## amorphous oxide with a metal composition of In:Ga:Zn = 2:1:3, Zn atom (bonded to 4 O; 3.21 Å from the defect) at an O vacancy (charge 0; the missing O was bonded to 3 In and 1 Zn; nearest metals In at 2.2 Å, In at 2.3 Å, Zn at 2.4 Å, Zn at 3.2 Å and Zn at 3.2 Å)
r2SCAN results
remark: such values missed their lab check; a learned potential made the glass; it may ionize in a larger cell; includes a lasting rearrangement of the glass; the sign means little, as η is near 1
nuclear quadrupole coupling constant C_Q of ⁶⁷Zn: -12.8 MHz
η_Q: 0.93

## bare rutile GeO2(110), ordered monolayer of the alcohol C4H10O (R-OH → RO* + H*, R = butyl, H* on a surface anion), 2.8 molecules/nm², 1 per cell
BEEF-vdW on rev-vdW-DF2 geometries results
remark: not checked against measurements; sensitive to the slab's thickness
per-molecule reaction energy ΔE_r (from the uncoated surface and gaseous reactant, ΔE_r < 0 favorable): -1.32 eV

## amorphous oxide of Ga and Zn in the atomic ratio 2:1, O atom (of a hydroxyl; neighbours Ga at 1.92 Å (which has 4 O), Ga at 1.94 Å (5 O); H at 0.990 Å; 0.99 Å from the defect) at interstitial H (charge +1; as a hydroxyl; nearest metals Ga at 2.4 Å, Ga at 2.4 Å, Ga at 2.6 Å, Ga at 2.9 Å and Ga at 2.9 Å)
r2SCAN results
remark: such values missed their lab check; a learned potential made the glass; includes a lasting rearrangement of the glass
¹⁷O NMR quadrupolar coupling parameter C_Q: 6.37 MHz
η_Q: 0.51

## hydroxylated monoclinic HfO2(-111), with 2.3 terminal OH and 2.3 bridging OH per nm², reaction CoCp(CO)2 → Co(C5H5)(CO)* + CO (neutral ligand's displacement), 1.31 nm² cell
r2SCAN+rVV10 results
zero-point energy correction to the adsorption energy before reaction: 0.04 eV
zero-point vibrational contribution to the energy of reaction, from isolated reactants to isolated products: -0.06 eV

## aqueous Zr(OH)2F-OZr(OH)3 + H2O2 reaction (Zr–O cleaved, etchant O–O bond preserved, ZrO2 cluster model), extra explicit waters: 3, etchant: 1 M, path: new group binds to the metal first
ωB97M-V/SMD//B3LYP-D4 results
remark: this method missed its lab check; the metal has fewer neighbors than in many solids, so may react far more easily than its film; the metal may hold too few waters; ωB97M-V's barriers on metals are below measured ones; forms with a further bridge, which can be much lower, were left out
maximum Gibbs energy rise from the reactants or any minimum to a later transition state at 25 °C: 57.2 kJ mol⁻¹
common logarithm of the transition-state theory (TST) rate per bond per second in 1 molar etchant at 25 °C: 2.8

## adsorbed cyclo-CH2CH2CH2CH2CH2CH2 on the (100) surface of rhodium
rev-vdW-DF2 results
remark: this method missed its lab check
chemisorption or physisorption energy (negative if bound): -0.73 eV
formation energy w.r.t. CH4(g) + H2(g): 3.08 eV

## beta-Ga2O3 [C2/m, No. 12], interstitial H paired with a S-for-O substitution, O site, CN = 3 (Ga), d_avg = 1.91 Å, M = 0 μB (q = +3), 1 μB (q = +2)
HSE06 results
remark: a lower electronic state was found; one charge is never the lowest (negative U); the pair isn't bound at some charges; one vibration describes it poorly; from an extrapolated curve; such values missed their lab check
S (q = +2, from the q = +3 geometry): 66

## diamond(111) with every top-layer C capped by a single H, etch step (*C)2CH2 + H(g) → (*C)CH3 + *C• (H• breaking the C-C back bond; once the site has reacted with 1 H2), 0.88 nm² surface cell
RPBE//r2SCAN+rVV10 results
remark: r2SCAN+rVV10 missed its lab check on barriers; semilocal DFT tends to lower or remove radicals' barriers
activation energy from the adsorbed state: 0.95 eV
relative energy of the transition state, with the separated reactants as zero: 1.00 eV
highest overall barrier between any state and a later state on the energy profile: 1.00 eV

## all-amorphous Al2O3-on-InGa3Zn2O8 stack, O atom (bonded to 1 Al at 1.78 Å, 1 Ga at 1.88 Å and 1 In at 2.23 Å; 2.0 Å from the defect's centre; 0.5 Å into the amorphous InGa3Zn2O8 from the interface) at an O vacancy (charge 0; 0.2 Å into the amorphous InGa3Zn2O8 from the interface) in a stack
PBEsol ΔSCF on HSE06 geometries results
remark: atoms' shifts narrowly missed their lab check; one small model of the interface
O 1s core-level shift relative to the same atom in the defect-free structure: -0.48 eV
initial-state contribution to the O 1s core-level shift relative to the same atom without the defect: -0.51 eV
contribution of final-state screening to the oxygen 1s XPS shift compared with the same atom without the defect: 0.03 eV

## Ba+Mo co-substituted HfO2 with the tetragonal P42/nmc structure (cation-site fractions: 3.12% Ba, 3.12% Mo), unstressed, disorder represented by a single Hf30BaMoO64 quasirandom cell
r2SCAN+rVV10 results
volume per cation site: 33.72 Å³

## one-electron, one-H⁺ reduction of the aqueous dianion [WO2F2(OH)2]²⁻ giving [WOF2(OH)3]²⁻
PBE0-D3(BJ)/SMD//B3LYP-D4 with 12 explicit outer waters results
remark: the method's mean absolute error on like measurements is 0.19 V; a structure keeps a stray imaginary mode
E°_red (vs. SHE): -0.44 V

## clean TiN(100) surface, ordered monolayer of the amine C4H11N (R-NH2 → RNH2*, R = butyl), 3.2 molecules/nm², 2 per cell
BEEF-vdW on rev-vdW-DF2 geometries results
remark: this kind of calculation missed its lab check; such changes were mostly too negative; its size may be too small, as electrons can leak through the layer
ΔΦ: -1.22 eV

## W(NtBu)2(NMe2)2 adsorbed on chlorinated rutile TiO2(110), with 2.6 terminal Cl and 2.6 bridging Cl per nm², 0.44 intact molecules per nm²
RPBE-D3//r2SCAN+rVV10 results
remark: not checked against measurements; the gap nearly closes, so it's sensitive to the cell and method; depends on the slab's thickness
E_slab+ads − E_slab − E_ads,free: -1.32 eV

## GaN/SiO2 heterostructure formed on the polar surfaces of GaN, Si atom (bonded to 3 O at 1.60 to 1.72 Å and 1 N at 1.73 Å; 1.5 Å from the defect's centre; 1.0 Å into the amorphous SiO2 from the interface at the N face (000-1) of GaN) at an O vacancy (charge +2; 1.7 Å into the amorphous SiO2 from the interface at the N face (000-1) of GaN) in a stack
r2SCAN ΔSCF on HSE06 geometries results
remark: atoms' shifts narrowly missed their lab check; one small model of the interface; atoms move off their sites; the frozen core made Si's shifts 12% too large in test molecules
Si 2p core-level shift relative to the same atom in the defect-free structure: 2.14 eV

## the reaction AlH2(CH3)* → AlH(CH3)* + H* on Al-terminated Ni2Al3(10-11)
harmonic transition-state theory on RPBE//rev-vdW-DF2 results
200 °C forward rate constant, log10(k/s⁻¹): 10.4
300 °C forward rate constant, log10(k/s⁻¹): 10.9
400 °C forward rate constant, log10(k/s⁻¹): 11.3
log10(k_rev/s⁻¹) at 300 °C, per site at unit coverages: 9.4
log10 of the reactive sticking probability at 300 °C: 0.0

## amorphous oxide of Ga and Zn in the atomic ratio 5:1, Ga atom (with a share of the trapped electrons; neighbours O at 1.87, 1.89 and 1.94 Å; nearest metal Ga at 2.40 Å; 1.61 Å from the defect) at an O vacancy (charge 0; the missing O was bonded to 2 Ga and 1 Zn; nearest metals Ga at 1.6 Å, Ga at 1.7 Å, Zn at 2.6 Å, Ga at 3.0 Å and Ga at 3.3 Å)
r2SCAN results
remark: a learned potential made the glass
defect-induced increase in the s-electron population of the atom's sphere: 0.10

## CO adsorbed on fluorinated α-Al2O3(1-102), with 8.2 terminal F and 8.2 bridging F per nm², coverage 0.82 per nm², intact
HSE06-D3//r2SCAN+rVV10 results
remark: not checked against measurements; the surface is metastable, as it has a lower form
E_slab+ads − E_slab − E_ads,free: -0.18 eV

## gaseous ScH(NEtMe), name: (ethylmethylamido)hydridoscandium
ωB97M-V//ωB97X-D3(BJ) results
remark: not checked against measurements
AEA (anion rearranges): 0.56 eV

## zinc blende AlAs, interstitial P, [defect] = 1×10²⁰ cm⁻³, q = -1, ignoring scattering from mobile carriers
PBEsol (partly with r2SCAN force constants) + T-matrix and Boltzmann transport results
remark: the same calculation in r2SCAN missed its lab check on dopants that give free carriers; the defect's scattering is probably a little low; from a small supercell, whose images affect the defect strongly
relative reduction in κ_ph (300 K): 65 %
excess thermal resistivity at 300 K: 27 m K/kW

## amorphous oxide with a metal composition of In:Ga:Zn = 4:1:1, O atom (bonded to 2 In, 1 Ga and 1 Zn; 3.44 Å from the defect) at interstitial H (charge -1; as H on metal; nearest metals In at 1.8 Å, Zn at 2.0 Å, In at 2.6 Å, Ga at 3.0 Å and Ga at 3.2 Å)
r2SCAN results
remark: such values missed their lab check; a learned potential made the glass; usually not the lowest form at this charge
¹⁷O NMR quadrupolar coupling parameter C_Q: 3.66 MHz
η_Q: 0.38

## Ti-Al compound TiAl3 [I4/mmm, No. 139], K diffusing by the vacancy mechanism, substituting for Al, as a complex with a vacant Al site
optB86b-vdW on r2SCAN geometries results
remark: the same calculation in r2SCAN missed its lab check
activation energy for diffusion with a frozen-in vacancy concentration: 0.71 eV

## Ag in bcc Mo (at the Σ13 (510)[001] STGB), substitutional (Mo replaced), solute loading 1.32 atoms per nm²
r2SCAN results
nearest-neighbour Ag–Mo spacing (minimum): 2.94 Å
QTAIM (Bader) atomic charge of the Ag solute: -0.46 e
extra boundary-normal displacement of the grains compared with the clean boundary (positive = expansion): 0.05 Å

## niobium nitride (Nb2N) [P-31m, No. 162], interstitial Li
r2SCAN results
Bader charge on Li: 0.74 e
atomic magnetic moment of lithium: 0 Bohr magnetons
relaxation volume: 6.2 Å³
nearest Li–N separation: 2.24 Å
nearest Li–Nb separation: 2.25 Å

## MgZnO2 (Pmc21) with Al on 6.25% of the Zn sites (1.3×10²¹ cm⁻³), ordered alloy, periodic array of neutral dopants, at the undoped r2SCAN lattice, no spin-orbit coupling
HSE06 on r2SCAN geometries results
remark: this method missed its lab check
calculated energy gap change due to doping, between the band edges of host character: -0.156 eV